Computed values

RPBE predicts that intermetallic PtCdPb (space group F-43m, #216) has a mean density of states in a window of roughly ±0.4 eV centred on EF of 0.419 states/eV per atom. DFT (PBE) gives the gold gallium telluride AuGaTe2 (space group P4/mmm, #123) (P4/mmm configuration, 50% heteroatomic pairs) a mean density of states in a window of roughly ±0.4 eV centred on EF of 0.433 states/eV per atom. GFN1-xTB (tight binding) gives Mo2Si5C7 (space group R3m, #160) a mean density of states in a window of roughly ±0.4 eV centred on EF of 0.402 states/eV per atom. LAK predicts that Sb4Ga3BN8 (space group Pm, #6) has a mean density of states in a window of roughly ±0.4 eV centred on EF of 0.183 states/eV per atom. DFT (r2SCAN) gives monoclinic Cr3Te4 (spin polarisation off) a mean density of states in a window of roughly ±0.4 eV centred on EF of 0.878 states/eV per atom. optB88-vdW gives Ge5S7Se3 (space group P3m1) a mean density of states in a window of roughly ±0.4 eV centred on EF of 0.153 states/eV per atom. DFT (PBE) predicts that an ultrathin sheet of NiO (nickelous oxide) has a mean density of states in a window of roughly ±0.4 eV centred on EF of 0.840 states/eV per atom, a spin polarisation near the Fermi level of -49.49 %, an ω_max(Γ) of the simulation cell of 552.2 1/cm and a largest atomic spin magnetic moment of 0.972 Bohr magnetons. AM05 predicts that the mercury manganese nitride Hg2Mn2N (space group Cmmm, #65) (in the Mg2Mn2N lattice) has a mean density of states in a window of roughly ±0.4 eV centred on EF of 0.725 states/eV per atom and a largest atomic spin magnetic moment of 3.778 Bohr magnetons. DFT (PBE) predicts that intermetallic Y2CoZn4Pb4 (space group Pmm2, #25) ((010)-plane biaxial strain: +2%, cell clamped out of plane) has a mean density of states in a window of roughly ±0.4 eV centred on EF of 0.525 states/eV per atom, an energy relative to the unstrained structure of 6.778 meV/atom and a direction-averaged in-plane stress σip (positive for tension) of 2.343 GPa. AM05 gives the tantalum vanadium selenide TaVSe5 (space group P2/m, #10) a mean density of states in a window of roughly ±0.4 eV centred on EF of 0.677 states/eV per atom, a spin polarisation near the Fermi level of 9.96 % and a largest atomic spin magnetic moment of 0.911 Bohr magnetons. DFT (r2SCAN) predicts that the lutetium barium copper oxide LuBa2Cu3O6 (space group P4/mmm, #123) ((110) in-plane biaxial strain of +1%) has a mean density of states in a window of roughly ±0.4 eV centred on EF of 0.389 states/eV per atom, an energy relative to the unstrained structure of 1.826 meV/atom and a direction-averaged in-plane stress σip (positive for tension) of 1.863 GPa. LAK gives Zr6CN5 (space group P-3m1, #164) a mean density of states in a window of roughly ±0.4 eV centred on EF of 0.295 states/eV per atom. DFT (PBE) predicts that Co2Ni2CuPd (space group P3m1) (+1% uniaxial strain along [0001]) has a mean density of states in a window of roughly ±0.4 eV centred on EF of 1.179 states/eV per atom, a spin polarisation near the Fermi level of -67.69 %, a largest atomic spin magnetic moment of 1.844 Bohr magnetons, an energy relative to the unstrained structure of 0.964 meV/atom and a σ (uniaxial, tension positive) of 2.693 GPa. vdW-DF-cx gives the molybdenum thallium telluride Mo6TlTe8 (space group R-3, #148) (in the Mo6TlSe8 lattice) a mean density of states in a window of roughly ±0.4 eV centred on EF of 0.411 states/eV per atom. DFT (PBEsol) predicts that intermetallic LuRe4Al8 (space group I4/mmm, #139) (4 GPa) has a mean density of states in a window of roughly ±0.4 eV centred on EF of 0.362 states/eV per atom. PW91 gives WTi2VO8 (space group Pmmm) (-1.5% uniaxial strain along [100]) a mean density of states in a window of roughly ±0.4 eV centred on EF of 0.466 states/eV per atom, a spin polarisation near the Fermi level of 54.64 %, a largest atomic spin magnetic moment of 1.272 Bohr magnetons, an energy relative to the unstrained structure of 2.268 meV/atom and a σ (uniaxial, tension positive) of -4.397 GPa. PBE+D3(BJ) gives Al3B5N8 (space group P3m1, #156) (1 GPa) a mean density of states in a window of roughly ±0.4 eV centred on EF of 0.176 states/eV per atom. PBE+D3(BJ) gives ordered MoReS3.5Se0.5 (space group P3m1, #156) a mean density of states in a window of roughly ±0.4 eV centred on EF of 0.399 states/eV per atom. DFT (PBE) gives NaO3 (sodium ozonide) (space group I4/mcm, #140) (remark: doubtful: the average over energy may be far from the value at the Fermi level itself, and can even change the other way) a mean density of states in a window of roughly ±0.4 eV centred on EF of 0.555 states/eV per atom. PW91 predicts that the tin germanide Sn5Ge7 (space group P3, #143) (under +3.6% shear between [0001] and [11-20]) has a mean density of states in a window of roughly ±0.4 eV centred on EF of 0.107 states/eV per atom. r2SCAN+D3(BJ) gives ordered Sn1.5Ge0.5C (space group P6_3mc, #186) a mean density of states in a window of roughly ±0.4 eV centred on EF of 0.191 states/eV per atom. DFT (PBEsol) predicts that the titanium vanadium oxide TiVO4 (space group Pmn2_1, #31) ((001) in-plane biaxial strain of +1.5%) has a mean density of states in a window of roughly ±0.4 eV centred on EF of 0.361 states/eV per atom, a spin polarisation near the Fermi level of 90.08 %, a largest atomic spin magnetic moment of 0.772 Bohr magnetons, an energy relative to the unstrained structure of 4.382 meV/atom and a direction-averaged in-plane stress σip (positive for tension) of 4.777 GPa. RPBE predicts that Ta (elemental tantalum) (space group I4/mmm, #139) has a mean density of states in a window of roughly ±0.4 eV centred on EF of 1.176 states/eV per atom. DFT (PBE) gives Ti3Co2Ni2Si5 (space group Pmm2) a mean density of states in a window of roughly ±0.4 eV centred on EF of 0.397 states/eV per atom.